Simulation summary

Formula & Space group & System & Theory & Remark & Result \\
\hline
Sc$_2$Ge$_2$Se$_3$S$_2$ & P$\bar{3}$m1 & - & LDA (VWN) & - & calculated band gap 0.77 eV \\
ScPb$_2$TaO$_6$ & Pmm2 & substitutional Bi impurity at the Pb site, 1 in every 8 substituted & PBEsol & - & lattice constant a 4.051 Å; lattice constant b 8.162 Å; lattice constant c 4.083 Å; mean distance from the doped site to its 6 nearest neighbours 2.497 Å; change in volume per atom -0.297 % \\
Pd2TeS3 & Pc & - & PBEsol & - & volume 19.6 Å³ per atom \\
211 MAX phase Zr$_2$CAl & - & (10$\bar{1}$0)-oriented surface, 11.4-Å-thick slab & PBEsol & - & mean distance to the nearest neighbour 2.393 Å; distance between the film's outermost nuclei 9.914 Å; shortest distance between two atoms 2.197 Å \\
WMoO$_6$ & Pm & 2D form, number of layers: 1 & rev-vdW-DF2 & - & cleavage energy 0.30 J/m² \\
face-centered cubic cobalt metal & - & (110)-oriented surface, 11.2-Å-thick slab & PBE & - & mean distance to the nearest neighbour 2.414 Å; distance between the film's outermost nuclei 9.701 Å; shortest distance between two atoms 2.363 Å \\
MgSnAs$_2$ & - & film, in (11$\bar{2}$0) orientation,, ca. 9 Å thick, in the ordered crystal's own setting, outermost As sites occupied by P & HSE06 & - & electron affinity 4.42 eV \\
Ga$_4$Sb$_3$P & P$\bar{4}$3m & neutral Ga-site vacancy, vs. pure elements, 32 atoms/cell & PET-OMAD-S (machine-learned potential) & - & formation energy 1.96 eV \\
vanadium(V) oxide arsenate & P$\bar{1}$ & - & LDA+U & doubtful & hole mass (harmonic mean over directions) 7.045 m_e \\
ScGaN$_2$ & P3m1 & (11$\bar{2}$0)-oriented surface, 8.4-Å-thick slab & PBE & - & ionization potential 4.38 eV \\
LiPtAl$_2$ & Fm$\bar{3}$m & neutral Al antisite on the Pt site, 32-atom simulation cell & PBEsol & - & density of states within about 0.4 eV of the Fermi level 0.196 states/eV per atom \\
NaCu7O4 & C2/m & F substituting for O (4-fold site), 1 in 8 & PBEsol & doubtful: the moment doesn't fit the electron count, so bands are partly filled on this k-mesh & net spin moment of the cell 0.670 μB; largest spin moment on one atom 0.070 μB \\